[LDA on r2SCAN+rVV10 geometries] 180° domain wall on the (101̄0) plane in wurtzite Ga₀.₈₇₀Sc₀.₁₃₀N, zigzag IDB*, single disorder realization, 216 sites (remark: not checked against measurements): domain wall energy density = 275 mJ/m², mean energy barrier for one-step propagation of a planar domain wall = 504 mJ/m²
[TASK on r2SCAN geometries] bulk SiGe (F-43m) in which In substitutes for 6.25% of the Ge (N_In = 1.5×10²¹ cm⁻³), ordered alloy, neutral dopants in a periodic supercell, undoped r2SCAN lattice parameters, without SOC (remark: not checked against measurements): band velocity at the Fermi surface normalized to the undoped band's (corrected for the dopant array's band folding) = 0.98, Fermi-surface spectral weight of the unfolded band = 71 %, In character of the band at the Fermi surface = 11 %, replaced-atom character of the undoped band at the Fermi surface = 3.8 %
[PBE0-D3(BJ)//ωB97X-D3(BJ)] the gas-phase dissociative ionization e⁻ + Mg(tBu)Cl → Mg(tBu)⁺ + Cl + 2 e⁻ (remark: not checked against measurements): 0 K thermochemical limit for the reaction = 10.92 eV
[ωB97M-V/SMD//B3LYP-D4] reaction of the SiO₂ model cluster Si(OH)₃-OSi(OH)₃ with two molecules of HF in water that breaks the Si–O bond, reactants plus 3 explicit H2O, preformed etchant complex conc. 1 M, associative mechanism (remark: this method missed its lab check): effective activation Gibbs energy at 25 °C (maximum rise above the lowest preceding minimum, reactants included) = 50.6 kJ/mol, log10 of the per-bond transition state theory rate in s⁻¹ at 25 °C with 1 M preformed etchant complex = 3.9
[HSE06 (relaxed in HSE06)] O-site F dopant in a-InGaZnO₄, parent site O, CN = 3: Ga (1.84 Å), Zn (1.96 Å), In (2.19 Å) (remark: a learned potential made the glass; not checked against measurements; one site in one model): energy change on filling the oxygen vacancy from ½F₂ (charge 0 before and +1 after, Fermi level at the conduction band edge, negative if favourable) = -4.83 eV, energy change on filling the oxygen vacancy from ½F₂ (charge +2 before and +1 after, Fermi level at the conduction band edge, negative if favourable) = -4.25 eV
[HSE06 hybrid DFT] vacant O site near the boundary between non-crystalline Al₂O₃ and non-crystalline InGaZnO₄, 2.4 Å into the amorphous InGaZnO4 from interface 1, total charge 0, reaction: the O vacancy + H2 → 2 H on its cations (remark: one path at one site in one model; the reactants have a lower arrangement; not checked against measurements): relative energy of the initial state (zero: separated neutral site and H₂ gas molecule) = 1.11 eV
[RPBE] Sb_2 on TiN(111) whose next N layer is fully replaced by NH, most stable configuration found, no reaction with the surface (remark: the same calculation in r2SCAN+rVV10 missed its lab check; an idealized termination): energy per atom to break the cluster up completely into isolated adatoms on the surface = 1.35 eV, adatom detachment energy (one atom, final state an isolated adatom) = 2.69 eV, average energy per atom needed to remove all atoms of the cluster from the surface to vacuum as free atoms = 1.49 eV
[B2GP-PLYP-D3(BJ)//ωB97X-D3(BJ)] the gas-phase dissociative electron attachment e⁻ + Pt(MeCp)Me2 → PtMe2⁻ + MeCp (remark: not checked against measurements): 0 K thermochemical limit for the reaction = 1.62 eV
[RPBE//rev-vdW-DF2] CH₃CH* dissociation to CH₂CH* + H* at the (111) surface of copper (remark: not checked against measurements): reaction energy with each species adsorbed separately = 0.28 eV
[transition-state theory on r2SCAN on r2SCAN+rVV10 geometries] amorphous SiO2 with one OH group to six Si (modelled as Si36O75H6), one HF molecule (remark: not checked against measurements; the glass is a bond-switching model; uncertain by an order of magnitude or more; a real film may be far more permeable; in some cells a lower path may be missing): log10 of the permeation coefficient in mol/(m·s·Pa) (low-pressure limit, 200 °C, median of 5 cells) = -16.9, log10 of the permeation coefficient in mol/(m·s·Pa) (low-pressure limit, 400 °C, median of 5 cells) = -16.3
[PBEsol + defect scattering theory] elemental silver (Fm3̄m, No. 225), Re_Ag center (remark: it's magnetic in only some functionals; its electronic state is unsure): dρ_0/dc (c → 0) = 17.4 μΩ cm per at.%
[r2SCAN meta-GGA] tetragonal (P42/nmc) HfO2 with Dy on 18.8% of the cation sites and compensating vacancies on 4.69% of the O sites, stress-free, one quasi-random Hf26Dy6O61 cell (remark: the same calculation in r2SCAN+rVV10 missed its lab check; the polar phase is strongly distorted; the tetragonal cell is distorted, and is tetragonal only on average; nearer to cubic than to tetragonal): relative energy (polar Pca2_1 phase = 0) = -49.9 meV per formula unit
[r2SCAN+rVV10//rev-vdW-DF2] the reaction CH3N(CH)CH3* → N(CH3)2* + CH* on Al-terminated Al3Ti(110) (remark: the same calculation in rev-vdW-DF2 missed its lab check): energy barrier for the surface reaction from the adsorbed initial state = 0.65 eV
[r2SCAN+rVV10] single Mo adatom on free-standing pristine graphene under 4% biaxial tensile strain (remark: not checked against measurements; assumes that the spin changes freely): through-plane migration barrier across the sheet from the landing site = 5.05 eV
[RPBE//r2SCAN+rVV10] bare Mo(110) surface, reaction PhNMe2 → C8H10N* + H* (by C-H scission; PhNMe2 = N,N-dimethylaniline), cell footprint 1.12 nm² (remark: not checked against measurements): reaction energy with the products still adsorbed, referenced to the separated reactants = -1.38 eV
[transition-state theory on ωB97M(2)//PBE0-D3(BJ)] the gas-phase reaction Ba(OiPr)2 → Ba(OH)(OiPr) + propene (remark: not checked against measurements): log10[k∞(200 °C)/s⁻¹] = -15.0, log10[k∞(300 °C)/s⁻¹] = -10.0, log10[k∞(400 °C)/s⁻¹] = -6.5
[r2SCAN meta-GGA] a-In–Ga–Zn–O with cation ratio In:Ga:Zn = 4:2:3, Ga atom (bonded to 5 O; 3.96 Å from the defect) at an O vacancy holding two H (charge 0; as two H on metals; the missing O was bonded to 3 In; nearest metals In at 2.0 Å, In at 2.2 Å, In at 2.3 Å, Ga at 3.0 Å and Zn at 3.1 Å) (remark: not checked against measurements; a learned potential made the glass; with the core hole its sign may differ): initial-state Ga 1s core-level binding energy shift relative to the Ga average in the defect-free film = 0.05 eV, initial-state gallium 1s core-electron binding energy minus that of the same atom without the defect = -0.05 eV
[HSE06 hybrid DFT] baddeleyite-type hafnium dioxide, Y_Hf center, N↑ − N↓ equivalent to 2 μB at q = +1 and 1 μB at q = 0 (remark: the same atoms are lower as another defect; the host also self-traps holes; such energies were too low in their lab check): vertical hole photoionization energy of the defect in charge state +1 = 1.52 eV
[PBE0-D3(BJ)//ωB97X-D3(BJ)] gas-phase dissociative electron attachment e⁻ + Cu(NH2)(acac) → Cu(acac)⁻ + NH2, acac: acetylacetonato (remark: not checked against measurements; the double hybrid and the other functionals disagree): 0 K thermochemical limit for the reaction = 2.07 eV
[r2SCAN meta-GGA] rutile SnO2 (P42/mnm), Fe on Sn's site, charge +1, 3 unpaired electrons: Fe off-centering distance d_off = 0.00 Å
[r2SCAN+rVV10] bare Ru(0001), reaction HfCp2Cl2 → C10H9Cl2Hf* + H* (by C-H scission; HfCp2Cl2 = dichlorobis(cyclopentadienyl)hafnium) at a full inhibitor layer of (dimethylamino)trimethylsilane (bound by SiMe3(NMe2) → SiC5H14N* + ½ H2; 1.9 per nm²), 1.57 nm² cell (remark: not checked against measurements; the inhibitors move aside, over an unknown barrier): reaction energy with the products still adsorbed, referenced to the separated reactants = -1.10 eV
[ωB97M-V//ωB97X-D3(BJ)] gas-phase elimination of atomic chlorine from PHCl⁺ yielding PH⁺ (remark: not checked against measurements): fragmentation energy at 0 K = 4.41 eV
[RPBE + dilute-defect thermodynamics] tantalum trialuminide (I4/mmm, No. 139), Ta_Al center, Al site, Wyckoff position 4d, Al3Ti-type (D0_22) (remark: not checked against measurements): low-temperature effective formation energy at exact stoichiometry = 1.52 eV
[ωB97M-V/SMD//B3LYP-D4] second intermediate in the aqueous cleavage of the Ge-O bond of GeCl(OH)2-OGeH3 (a cluster model of GeO2) by water, 3 further explicit waters, in pure water, associative path; at this point: adduct: Ge(central)–O(leaving) Wiberg index = 0.65, charge of the central Ge in Knizia's intrinsic atomic orbital scheme = 1.66 e, IAO-derived partial atomic charge on the O being displaced = -0.90 e
[BEEF-vdW on rev-vdW-DF2 geometries] bare monoclinic ZrO₂(1̄11) substrate, ordered monolayer of the alcohol C12H26O (R-OH → RO* + H*, R = dodecyl, H* on a surface anion), areal density 2.25 nm⁻², 1-molecule supercell (remark: not checked against measurements): reaction energy per molecule relative to the uncoated surface and gas-phase molecules (negative = favorable) = -1.89 eV
[r2SCAN + T-matrix and Boltzmann transport] diamond cubic Si (Fd-3m), Ga on Si's site, charge -1, no free-carrier scattering, 1e20 defects/cm³ (remark: this method missed its lab check on dopants that give free carriers): average inverse relaxation time for phonon-defect scattering at 1 THz (mass term only) = 0.063 ns⁻¹, average inverse relaxation time for phonon-defect scattering at 1.5 THz (mass term only) = 0.37 ns⁻¹, average inverse relaxation time for phonon-defect scattering at 2 THz (mass term only) = 1.6 ns⁻¹, average inverse relaxation time for phonon-defect scattering at 3 THz (mass term only) = 28 ns⁻¹, average inverse relaxation time for phonon-defect scattering at 4 THz (mass term only) = 76 ns⁻¹, average inverse relaxation time for phonon-defect scattering at 6 THz (mass term only) = 37 ns⁻¹
[r2SCAN+rVV10 on r2SCAN geometries] a-SiOC with 9% C and no H, with a single In interstitial, cell average, taking the minimum-energy configuration from each cell (remark: not checked against measurements; the glass is a bond-switching model; a charge between them is left out, as it didn't stay on the guest; inside a band): (3+/1+) thermodynamic transition level above the valence band edge = -0.19 eV
[PBE0-D3(BJ)//ωB97X-D3(BJ)] the gas-phase reaction Hf(MeCp)2(CH3)2 + cyclo[NHSiH2NHSiH2] → Hf(cyclo[NSiH2NHSiH2])(MeCp)(CH3)2 + MeCpH, second reactant: a molecular model of a silazane ring of two Si; surface modeled: silicon nitride; MeCpH: 1-methylcyclopentadiene (remark: not checked against measurements; a structure keeps a stray imaginary mode): ΔrH(298 K) = 55.0 kJ/mol
[rev-vdW-DF2//r2SCAN+rVV10] methylated amorphous SiO2 (a model of SiOCH), with 2.8 Si-CH3 and 1.4 OH per nm², reaction O-H* + MoCp2H2 → O-MoH(C5H5)2* + H2 (MoCp2H2 = bis(cyclopentadienyl)dihydridomolybdenum), 1.45 nm² cell (remark: r2SCAN+rVV10 missed its lab check on barriers; one patch of a glass that a learned potential made; the slab may have a lower form): surface reaction barrier starting from the adsorbed state = 1.84 eV, energy of the transition state with respect to the separated reactants = 1.04 eV
[ωB97X-D3(BJ)] gas-phase abstraction pathway from WF₆ + SiCl₃ to WF₅ + SiCl₃F: ΔS of reaction at 1 bar and 298 K = 33.8 J/(mol K), zero-point energy difference (products minus reactants) = -1.0 kJ/mol
[r2SCAN+rVV10] tetragonal (P42/nmc) Hf₀.₅Zr₀.₅O₂ co-doped with Y on 12.5% and Ti on 6.25% of the cation sites, with compensating vacancies on 3.12% of the O sites, zero external stress, random alloy modelled by one Hf₁₃Zr₁₃Y₄Ti₂O₆₂ SQS (remark: this method missed its lab check; the tetragonal cell is distorted, and is tetragonal only on average): relative energy (polar Pca2_1 phase = 0) = -20.9 meV per formula unit
[r2SCAN ΔSCF] a-In–Ga–Zn–O with cation ratio In:Ga:Zn = 1:3:6, Ga atom (neighbours O at 1.83, 1.88 and 1.88 Å; H at 1.59 Å; nearest metal Zn at 3.05 Å; 1.59 Å from the defect) at an O vacancy holding one H (charge +1; as H on metal; the missing O was bonded to 2 Ga and 2 Zn; nearest metals Ga at 1.8 Å, Ga at 2.3 Å, Zn at 2.3 Å, Zn at 2.5 Å and Zn at 3.2 Å) (remark: not checked against measurements; a learned potential made the glass; without the cell's charged background, about 0.2 eV higher per unit of positive charge): Ga 2p core-level shift (CLS) from the mean Ga binding energy in the pristine film = -0.03 eV